We ran r2SCAN + T-matrix and Boltzmann transport on a Ni substitutional on Al in aluminum arsenide (1×10^20 uncharged defects per cm³, each with 3 unpaired electrons) (remark: this method missed its lab check; leaves out scattering by the defect's spin or reorientation) and found that its 300 K lattice thermal conductivity with phonon MFPs boundary-limited to 20 nm is 7.95 W m⁻¹ K⁻¹, its 300 K lattice thermal conductivity with phonon MFPs boundary-limited to 100 nm is 18.9 W m⁻¹ K⁻¹ and its 300 K lattice thermal conductivity with phonon MFPs boundary-limited to 1000 nm is 38.9 W m⁻¹ K⁻¹. We ran HSE06-D3(BJ) on r2SCAN+rVV10 geometries on one Si atom on free-standing graphene with a single C vacancy whose 3 rim atoms are replaced by N (remark: barely checked against measurements) and found that its atomic binding energy at the strongest binding site (free-atom reference, exothermic positive) is 6.74 eV and its relative stability vs an adatom on the pristine sheet at the deepest site (negative = more stable) is -6.21 eV. We ran HSE on a Sb substitutional on Si in disilicon dinitride oxide (Cmc2_1, orthorhombic) (spin magnetic moments of 1 and 0 μB in charge states -2 and -3, respectively, metastable in charge state -3) (remark: one charge is never the lowest (negative U); the same atoms are lower as another defect) and found that its charge-state transition level (2-/3-) referenced to the VBM is 5.55 eV and its charge-state transition level (2-/3-) under the CBM is 1.04 eV. We ran HSE on a B vacancy adjacent to an O substitutional on N in hexagonal boron nitride (at the measured lattice, charge -1, spin 1/2, about C2v symmetry, nucleus: N with 3 B at 1.43 to 1.47 Å, 2.47 Å from the atom with the most spin, mean of 2 alike) and found that its ¹⁴N principal hyperfine coupling constant (smallest in magnitude) is 6.09 MHz, its ¹⁴N A-tensor eigenvalue of intermediate magnitude is 6.13 MHz, its A(¹⁴N) principal value (largest in magnitude) is 9.71 MHz and its core-polarization contribution to the ¹⁴N isotropic hyperfine coupling constant is -0.99 MHz. We ran r2SCAN molecular dynamics on the recoil ejection of HfS4 from the surface of rearranged form of bare monoclinic HfO2(001), then modified (O replaced by S: 8.5 per nm²) (kick along the outward normal to the group HfS4 as a whole with ligands that it shared with its neighbours, which has 2 Hf-O and 7 S-Hf bonds to the surface and whose Hf lies 1.38 Å below the highest atom, 1.06 nm² cell at 0 K, one trajectory after a recoil of 17.59 eV, the departing fragment being the kicked atoms with any ligands that hung on them, less any that have broken away) and found that its spin moment integrated in the departing fragment's atomic spheres at 173.79 fs is 0.00 μ_B, its spin moment integrated in the departing fragment's atomic spheres at 194.79 fs is 0.00 μ_B, its spin moment integrated in the departing fragment's atomic spheres at 242.64 fs is 0.00 μ_B and its spin moment integrated in the departing fragment's atomic spheres at 296.81 fs is 0.00 μ_B. When the reaction Ir(cyclo[CCH2CH2CHCHCH2CH2CH])(MeCp)* → Ir(MeCp)* + cyclo[CCH2CH2CHCHCH2CH2CH]* on Ir(111) precovered with 3.7 N per nm² (slab area 1.61 × 10⁻¹⁴ cm² per cell) is calculated with rev-vdW-DF2 (remark: this method puts whole depositions too far uphill; an adsorbate's ring lies on the surface, and has nearly left its metal), the surface reaction energy ΔE, each adsorbate in its own cell is -0.31 eV. We ran rev-vdW-DF2 on H2O on PF3/Rh(111) at a precoverage of 3.0 PF3/nm² (slab area 1.01 × 10⁻¹⁴ cm² per cell) and found that its adsorbate net charge from Bader charge analysis is 0.09 e, its Δφ on adsorption is -0.34 eV and its ω_max of the adsorbate (harmonic) is 3648 cm^-1. We ran HSE06-D3(BJ)//r2SCAN+rVV10 on the reaction Ga* + F* + HI(g) → GaI* + HF(g) at the added Ga atom (originally bonded to 6 F) on (01-12) GaF3 with one additional GaF3 unit (periodic surface cell, 2.01 nm² in area) (remark: not checked against measurements) and found that its reaction energy of ligand uptake is -0.65 eV. When the etch step (*O)3Si(OH) + HF(g) + NH3(g) → (*O)2SiF(OH) + *OH + NH3(g) (HF breaking the Si-O back bond, with NH3 as the proton's relay) on OH-covered SiO2 (101) surface (α-cristobalite model) with 4.9 (Si-O)3Si-OH groups per nm² (periodic surface cell, 1.63 nm² in area) is calculated with HSE06-D3(BJ)//r2SCAN+rVV10 (remark: not checked against measurements; a better way to the gas may need less; the product is barely a minimum), the energy of the desorbed gaseous product relative to its adsorbed state is 0.60 eV. When a freestanding 0.43-nm-diameter nanowire oriented along the [111] direction of tantalum monocarbide (Fm-3m, cubic) (10-atom Ta5C5 repeat unit) is calculated with r²SCAN, the fraction of bulk bonds broken in the ideal cut (bond cutoff 2.68 Å) is 53 % and the proportion of under-coordinated atoms in the unrelaxed, as-cut geometry is 100 %. We ran ωB97M-V/SMD//B3LYP-D4 with no outer waters on the aqueous conversion of [Co(C2H7NO)2(H2O)2]³⁺ (octahedral, singlet, ligand bound by 2 alcohol OH and 2 amine N, protonated at coordinated alcohol O ×2) to [Co(C2H7NO)2(H2O)4]³⁺ (octahedral, singlet, ligand bound by 2 amine N, protonated at alcohol O ×2) (balanced by liquid water; ligand, in any protonation state: ethanolamine) (remark: not checked against measurements) and found that its standard Gibbs energy difference (products − reactants) at 25 °C is 41.4 kJ/mol. We ran r²SCAN on Al on Ga's site near the interface of amorphous Al2O3 on amorphous InGaZnO4 (1.1 Å into the amorphous InGaZnO4 from interface 1, at a site bonded to 4 O) (remark: one site in one model; shallow levels aren't counted) and found that its q(EF = E_VBM), a-InGaZnO4 is 1 e and its stable charge state with the Fermi level at the conduction band minimum of a-InGaZnO4 is 0.00 e. When a Ti substitutional on Ga adjacent to a Li substitutional on Ga in beta-gallia (charge 0, spin 1/2, on the Ga site with 4 O at a mean 1.84 Å and the Ga site with 6 O at a mean 2.00 Å, about C1 symmetry, nucleus: Ga with 6 O at 1.92 to 2.08 Å, 2.01 Å from the atom with the most spin) is calculated with r2SCAN on HSE06 geometries (remark: the sign means little, as η is near 1), the ⁶⁹Ga quadrupole coupling constant is -8.09 MHz. When the clean W(110) surface after uptake of 3.5 S atoms/nm² (periodic surface cell, 0.85 nm² in area) is calculated with r2SCAN+rVV10 (remark: this method missed its lab check on level shifts), the work function is 4.84 eV and the Φ(modified) − Φ(unmodified) is -0.09 eV. When Ga/P co-substituted anatase TiO2 with 1 Ga and 1 P on the Ti sublattice per 16 f.u. (fully optimized lattice, most stable atomic arrangement found) is calculated with LDA (remark: the same calculation in r2SCAN+rVV10 missed its lab check; the rutile cell can't hold a distortion that may lower it; these methods wrongly put other TiO2 phases below rutile), the E − E_rutile is -31.6 meV per formula unit. When an ordered monolayer of the sulfonic acid C12H26O3S (R-SO3H → RSO3* + ½ H2, R = dodecyl) on clean copper (100) surface (2-molecule cell, 5.26 molecules/nm²) is calculated with BEEF-vdW on rev-vdW-DF2 geometries (remark: not checked against measurements), the reaction energy per molecule relative to the uncoated surface and gas-phase molecules (negative = favorable) is -1.47 eV. When a Zn atom (bonded to 4 O; 3.59 Å from the defect) at interstitial H (charge -1; as H on metal; nearest metals Zn at 1.6 Å, Ga at 1.7 Å, Ga at 3.1 Å, Zn at 3.2 Å and Zn at 3.4 Å) in amorphous Ga-Zn oxide (Ga:Zn = 1:5) is calculated with HSE06 on r2SCAN geometries (remark: such values missed their lab check; a learned potential made the glass; usually not the lowest form at this charge), the zinc-67 quadrupolar coupling C_Q is 25.7 MHz. When a short-circuited Mo(110)/ZrO2(001)/Mo(110) capacitor with a polar Pca2_1 film (8 cation planes thick, bcc Mo strained to fit the film, abrupt single-domain model, polarization counted from cubic fluorite, with 1 O removed for each outermost cation at its top interface, polarized away from the top interface) is calculated with PBEsol on r2SCAN+rVV10 geometries (remark: the same calculation in HSE06 missed its lab check), the electron barrier height for polarization directed away from the interface is 1.00 eV, the electron barrier height for polarization directed toward the interface is 1.18 eV, the hole injection barrier at the electrode from which the polarization points away is 2.85 eV and the φBp at the interface where P points from the film into the electrode is 2.67 eV. When Mg-Si co-doped h-BN-like Al0.75Sc0.25N (8.33% Mg, 8.33% Si of cation sites), constrained to be planar (zero external stress, random alloy modelled by one Al28Sc12Si4Mg4N48 SQS) is calculated with r2SCAN+rVV10, the Al effective coordination number is 4.5, the average bond distance of Al to its bonded neighbors is 1.964 Å, the Si effective coordination number is 4.3, the average bond distance of Si to its bonded neighbors is 1.839 Å, the Sc effective coordination number is 4.8 and the average bond distance of Sc to its bonded neighbors is 2.106 Å. We ran ωB97M-V/SMD//B3LYP-D4 on the aqueous scission of the silicon–oxygen bond in Si(OSiH3)(OH)2-OSiH3 (a molecular model for SiO2) by H3PO4 in the presence of H3O⁺ (with 3 extra water molecules treated explicitly, 1 mol L⁻¹ preassembled etchant, via an associative pathway) (remark: this method missed its lab check) and found that its ΔE_elec of the product complex vs. separated reactants is -39.8 kJ/mol. We ran RPBE//rev-vdW-DF2 on the reaction Ti(N(CH3)2)2Cl2* → Ti(N(CH3)2)2Cl* + Cl* on Al-terminated Al3Ti(110) precovered with 8.6 Cl per nm² (1.4 nm² cell) (remark: the surface itself rearranges; the layer rearranges into a higher form than its reference, and a lower one may exist; may include a further rebuilding of the surface; the layer is metastable; only an estimate, as no saddle converged; the reactant is unbound in this method, so this means little) and found that its ETS − EIS, with the adsorbed reactant as initial state is 1.95 eV. We ran HSE on interstitial Cu in diamond cubic Si (Fd-3m) (charge 0, spin 1/2, about Td symmetry, nucleus: Si with 4 Si at 2.36 to 2.39 Å and 1 Cu at 2.42 Å, 2.42 Å from the atom with the most spin, mean of 4 alike) (remark: probably depends on the cell's size; the isotropic part lacks core polarization) and found that its isotropic hyperfine constant a(²⁹Si) is -27.8 MHz and its axial spin-dipolar term b of the ²⁹Si A-tensor (A∥ = a_iso + 2b) is 0.38 MHz. When a Ge substitutional on Al adjacent to a C substitutional on Al in α-aluminium oxide (R-3c, rhombohedral) (charge +1, spin 1/2, about C3 symmetry, nucleus: O with 1 C at 1.39 Å and 3 Al at 1.97 to 2.16 Å, 1.39 Å from the atom with the most spin, mean of 3 alike) is calculated with HSE, the ¹⁷O hyperfine coupling (Axx + Ayy + Azz)/3 is -14.9 MHz, the ¹⁷O dipolar hyperfine coupling T (A∥ = a_iso + 2T) is -13.7 MHz, the nuclear quadrupole coupling constant of ¹⁷O is -9.06 MHz, the η is 0.24, the ∫(ρ↑ − ρ↓) dV over the atom's Voronoi cell is 0.067 electrons and the s-orbital spin population in the atom's PAW sphere is 0.002 electrons. When O vacancy with added N near the amorphous SiO2/amorphous InGaZnO4 interface (2.2 angstroms inside the InGaZnO4 (amorphous) from interface 2) is calculated with HSE (remark: one site in one model), the net magnetic moment (spin only) in charge state +2 is 1 μ_B, the N–O bond length, the shortest bond of the N atom, in charge state +2 is 1.343 Å, the atomic charge of N in the intrinsic atomic orbital basis, charge state +2 is -0.44 e and the maximum Hirshfeld spin moment on a single atom (N), charge state +2 is 0.65 μ_B. When a C atom (bonded to 3 H and In; C-In 2.19 Å) of intact adsorbed InMe3 on β-Si3N4(10-10) (4.5 NH2/nm², 4.5 NH/nm²) (θ = 0.76 nm⁻²) is calculated with r2SCAN ΔSCF on r2SCAN+rVV10 geometries (remark: not checked against measurements), the C 1s binding energy shift with respect to C bound to 3 H and one In in gaseous trimethylindium is -1.82 eV, the C 1s ΔEi, initial-state part, relative to C bonded to 3 H and In in gaseous TMIn is -1.03 eV and the core-hole screening contribution to the carbon 1s shift relative to C bonded to 3 H and In in gaseous InMe3 is -0.79 eV. When an O atom (bonded to 2 Ga and 2 Zn at 1.93 to 2.08 Å) in amorphous gallium zinc oxide with an atomic Ga:Zn ratio of 2:1 (quenched sample no. 8, free of defects) is calculated with HSE06 on r2SCAN geometries (remark: such values missed their lab check; a learned potential made the glass), the C_Q (e²qQ/h) of ¹⁷O is 2.58 MHz. When the layered Ruddlesden-Popper perovskite Sr3Zr2O7 ((001) film, 0% equibiaxial in-plane strain, Cmc2₁ phase, axes of the ideal RP cell labelled so that a ≤ b) is calculated with r2SCAN+rVV10 (remark: this method missed its lab check; r2SCAN+rVV10 missed a lab check of how strain shifts anatase's soft mode), the ω_soft (E ∥ a) is 95 cm^-1, the soft-mode frequency (E ∥ b) is 95 cm^-1, the soft-mode fraction of the ionic dielectric constant along a is 0.12 and the relative weight of the soft mode in the phonon part of the permittivity (E ∥ b) is 0.12. When a Cl atom (in Cl4Mo; bonded to Mo, and to 2 Ag of the surface) of the adsorbed product of the step MoCl5 → MoCl4* + Cl* on bare Ag(111) surface (θ = 0.87 nm⁻²) is calculated with PBEsol ΔSCF on r2SCAN+rVV10 geometries (remark: its lab check passed, but had no case like this; may be in another magnetic state; the product may have lower forms), the Cl 2p3/2 binding energy (referenced to the Fermi level, calibrated to one measured line) is 197.33 eV. We ran HSE on vacant O site near the boundary between non-crystalline La2O3 and non-crystalline HfO2 (3.2 Å deep in the a-HfO2 layer measured from interface 2, bonded to 3 Hf) (remark: one site in one model; the glass itself may hold the carrier; this method missed its lab check) and found that its -1/-2 trap level above the valence band edge of amorphous HfO2 is 4.95 eV and its depth of the (-1/-2) defect level below the conduction band edge of amorphous HfO2 is 0.61 eV. When the gas-phase protolysis TiI4 + HBr → TiBrI3 + HI is calculated with transition-state theory with Eckart tunneling on r2SCAN-D4//ωB97X-D3(BJ) (remark: the same calculation in ωB97M-V missed its lab check on rates), the common logarithm of the high-pressure limiting rate coefficient in cm³ molecule⁻¹ s⁻¹ at 100 °C is -18.2, the common logarithm of the high-pressure limiting rate coefficient in cm³ molecule⁻¹ s⁻¹ at 200 °C is -16.9, the common logarithm of the high-pressure limiting rate coefficient in cm³ molecule⁻¹ s⁻¹ at 300 °C is -16.0 and the common logarithm of the high-pressure limiting rate coefficient in cm³ molecule⁻¹ s⁻¹ at 400 °C is -15.3. We ran r²SCAN on an In atom (bonded to 5 O; to 4 O without the defect; 3.72 Å from the defect) at an O vacancy (charge +2; the missing O was bonded to 2 In and 1 Ga; nearest metals In at 2.0 Å, Ga at 2.1 Å, In at 2.7 Å, Zn at 3.1 Å and Ga at 3.1 Å) in non-crystalline In–Ga–Zn oxide with [In]:[Ga]:[Zn] = 4:1:1 (remark: not checked against measurements; a learned potential made the glass; without the cell's charged background, about 0.2 eV higher per unit of positive charge; with the core hole its sign may differ) and found that its initial-state In 1s binding energy relative to the average for indium in the defect-free film is 0.17 eV and its In 1s binding energy shift in the initial-state approximation, relative to the same atom without the defect is -0.29 eV. We ran GGA-PBEsol on Al diffusion along the coincidence interface of Ru(0001) with Ta-terminated WC-type TaN(0001) (matched at 16:13 surface cells, rotated by 13.9°, TaN strained by 2.2% and 2.2%) (remark: the same calculation in r2SCAN missed its lab check; an idealized interface) and found that its [2-1-10] diffusion activation energy, migration plus any defect formation is 3.93 eV, its [01-10] diffusion activation energy, migration plus any defect formation is 3.93 eV, its change in diffusion activation energy from bulk to boundary (direction of lowest activation energy) is -1.11 eV and its ΔQ + E_seg for the direction of lowest activation energy, with ΔQ = Qgb − Q_bulk is -1.42 eV.